Calculated properties

compound, symmetry, case, functional, result
GaInO4Zn, "P2/m, monoclinic", "Va_In defect, Ga and Zn ordered in rows, charge -2, spin 1/2, on the In site with 6 O at a mean 2.19 Å, about Cs symmetry, nucleus: In with 6 O at 2.11 to 2.29 Å, 3.97 Å from the atom with the most spin, mean of 2 alike", HSE06, quadrupole coupling eQVzz/h of ¹¹⁵In -139 MHz; field-gradient asymmetry η 0.30; net spin on the atom (in its Voronoi cell) 0.000 electrons
cubic In2O3, -, "Co_In defect, charge 0, spin 2, on the In site with 6 O at a mean 2.18 Å, about S6 symmetry, nucleus: In with 6 O at 2.13 to 2.23 Å, 3.31 Å from the atom with the most spin, mean of 6 alike", r2SCAN on HSE06 geometries, quadrupole coupling eQVzz/h of ¹¹⁵In 109 MHz; net spin on the atom (in its Voronoi cell) 0.002 electrons